With DFT-PBE, we obtain for ordered Sc0.6In0.4N in Immm (remark: doubtful) a conduction-band effective mass of 0.47 m₀.
Calculations on ordered Sn0.25Ge0.25Si0.5O2 in Immm with DFT-PBE yield a conduction-band effective mass of 0.27 m₀.
With DFT-PBEsol, we obtain for a 2D form of α-MoO3 (2-layer-thick film) a conduction-band effective mass of 0.59 m₀.
Calculations on Ge2HfSiN4O2 in P1 with DFT-PBEsol yield a conduction-band effective mass of 0.44 m₀.
Calculations on a 2D form of CGe2O2 in I-4m2 (3-layer-thick film) with r2SCAN+D3(BJ) yield a conduction-band effective mass of 0.31 m₀.
With DFT-PBEsol, we obtain for Br12CdCs4Pb3 in Im-3m a conduction-band effective mass of 0.28 m₀.
With GLLB-SC, we obtain for ordered W0.5Mo0.5Se0.5Te1.5 in Pm a conduction-band effective mass of 0.55 m₀.
With revPBE, we obtain for In2Sc4AlN7 in Imm2 a conduction-band effective mass of 0.34 m₀.
With DFT-PBEsol, we obtain for ordered Ga0.875Al0.125Sb0.125P0.25As0.625 in Pm (remark: doubtful: the gap is so narrow that the bands may be inverted) a conduction-band effective mass of 0.04 m₀.
Calculations on Na2BiNbO6 in Fm-3m with revTPSS yield a conduction-band effective mass of 0.25 m₀.
Calculations on a 2D form of LiO2Sb in P4mm (2-layer-thick film) with DFT (LDA) yield a conduction-band effective mass of 0.37 m₀.
Calculations on Al3InAs4 in P-43m with DFT-PBEsol yield a conduction-band effective mass of 0.14 m₀.
Calculations on InO8V2Y in I-4 with PBE+U yield a conduction-band effective mass of 1.74 m₀.
With DFT-r2SCAN, we obtain for GaAlAsSb in R3m (remark: doubtful) a conduction-band effective mass of 0.22 m₀.
With WC, we obtain for ordered Si0.5Ge1.5N2O in P1 a conduction-band effective mass of 0.38 m₀.
Calculations on a sheet of Ga2TeSe in P-3m1 (1 layer) with PBE+D3(BJ) yield a conduction-band effective mass of 0.16 m₀.
With DFT (LDA), we obtain for ordered GaP0.8As0.2 in Imm2 a conduction-band effective mass of 0.07 m₀.
With BLYP, we obtain for BiO14Sb3Sn4 in R-3m (remark: doubtful) a conduction-band effective mass of 0.42 m₀.
Calculations on a 2D form of 1T-HfS2 (1 layer thick) with DFT (LDA) yield a conduction-band effective mass of 0.39 m₀.
Calculations on a 2D form of beta-OPb (2-layer-thick film) with rVV10 (remark: doubtful: the result may have an error that comes from the set-up or the analysis) yield a conduction-band effective mass of 0.38 m₀.
With DFT-PBE, we obtain for BN in P-6m2 (remark: doubtful) a conduction-band effective mass of 0.81 m₀.
Calculations on a sheet of rhombohedral Bi2Te3 in R-3m (1 layer) with r2SCAN+rVV10 yield a conduction-band effective mass of 0.11 m₀.
With DFT-r2SCAN, we obtain for ordered In0.25Al0.625Ga0.125As in Imm2 a conduction-band effective mass of 0.14 m₀.
Calculations on ordered Ba1.5Sr0.5ScNbO6 in P4mm with DFT (LDA) (remark: doubtful) yield a conduction-band effective mass of 0.41 m₀.
Calculations on ordered ZnGa0.5Al1.5O4 in R-3m with DFT-PBEsol yield a conduction-band effective mass of 0.32 m₀.
With DFT-PBEsol, we obtain for InAl4P2As3 in R3m a conduction-band effective mass of 0.33 m₀.
With WC, we obtain for O8Pt3Sr2 in R-3m a conduction-band effective mass of 2.06 m₀.
Calculations on ordered Sn0.5Si0.5SSe in C2 with DFT (LDA) (remark: doubtful) yield a conduction-band effective mass of 0.66 m₀.
Calculations on ordered ScTa0.5Nb0.5O4 in I-4 with DFT-r2SCAN yield a conduction-band effective mass of 2.44 m₀.
With DFT (LDA), we obtain for HfPt2S8Sn in C2/m (remark: doubtful) a conduction-band effective mass of 0.36 m₀.
With optB88-vdW, we obtain for ordered YScAl0.5In0.5N3 in C2 a conduction-band effective mass of 0.43 m₀.
With DFT-PBEsol, we obtain for CsF6TiTl in P3m1 (remark: doubtful) a conduction-band effective mass of 7.08 m₀.